Calculated properties

Formula, Space group, Case, Functional, Result
rhombohedral ordered Mg0.2Hg0.8Te, R3m, -, LDA, calculated energy gap between occupied and unoccupied states 0.000 eV
Zn2SiO4 phase II, -, "Si-site Mn (Mn(Si)), 1 in 4", HSE06, calculated energy gap between occupied and unoccupied states 2.005 eV; total magnetic moment per cell 3 μB; largest atomic spin magnetic moment 2.790 μB
rhombohedral HgPbK2Cl6, R3, "K-site Ba (Ba(K)) (site 2 of 2), 1 in 6", DD-RSH-CAM, calculated energy gap between occupied and unoccupied states 2.066 eV; total magnetic moment per cell 1 μB; largest atomic spin magnetic moment 0.447 μB
tetragonal SnCdAs2, P-4m2, "neutral As on the Sn site (As(Sn)), 32-atom cell", PBEsol, calculated energy gap between occupied and unoccupied states 0.000 eV